First-principles data

monoclinic Sn5Ga2Ca4 (P2/m)
functional: r2SCAN meta-GGA
mean Ca Bader volume: 14.6 Å³
mean Ga Bader volume: 26.2 Å³
mean Sn Bader volume: 34.3 Å³

ErAgSe2 (P212121)
functional: r2SCAN meta-GGA
mean Ag Bader volume: 21.5 Å³
mean Er Bader volume: 15.5 Å³
mean Se Bader volume: 30.2 Å³

trigonal Ga3AgY2 (P3m1)
functional: r2SCAN meta-GGA
mean Y Bader volume: 16.3 Å³
mean Ag Bader volume: 23.9 Å³
mean Ga Bader volume: 22.9 Å³

hexagonal Ga2Rh3Mg (P6/mmm)
functional: r2SCAN meta-GGA
mean Mg Bader volume: 7.4 Å³
mean Rh Bader volume: 21.3 Å³
mean Ga Bader volume: 13.7 Å³

Ac3Ga5SnO14 (P321)
functional: r2SCAN meta-GGA
mean Ga Bader volume: 8.6 Å³
mean Ac Bader volume: 22.0 Å³
mean Sn Bader volume: 9.8 Å³
mean O Bader volume: 14.5 Å³

Mg2Ag5Au5 (C2/m)
functional: r2SCAN meta-GGA
mean Mg Bader volume: 5.9 Å³
mean Ag Bader volume: 17.6 Å³
mean Au Bader volume: 21.9 Å³

PdGeTe (Pca21)
functional: r2SCAN meta-GGA
mean Pd Bader volume: 19.0 Å³
mean Ge Bader volume: 17.9 Å³
mean Te Bader volume: 26.6 Å³

monoclinic Fe2NaBr6 (C2)
functional: r2SCAN+U+rVV10
mean Na Bader volume: 9.4 Å³
mean Fe Bader volume: 13.7 Å³
mean Br Bader volume: 39.4 Å³

tetragonal RhFeLaSi2 (I-4m2)
functional: r2SCAN meta-GGA
mean La Bader volume: 20.3 Å³
mean Fe Bader volume: 13.6 Å³
mean Rh Bader volume: 19.7 Å³
mean Si Bader volume: 16.3 Å³

chalcopyrite AlCuSe2
functional: r2SCAN meta-GGA
mean Cu Bader volume: 15.3 Å³
mean Al Bader volume: 6.4 Å³
mean Se Bader volume: 32.4 Å³

orthorhombic Am3UO7 (Cmcm)
functional: r2SCAN+U
mean U Bader volume: 15.9 Å³
mean Am Bader volume: 17.9 Å³
mean O Bader volume: 13.8 Å³

orthorhombic Al3PtMg (Pnma)
functional: r2SCAN meta-GGA
mean Mg Bader volume: 7.4 Å³
mean Pt Bader volume: 39.4 Å³
mean Al Bader volume: 14.0 Å³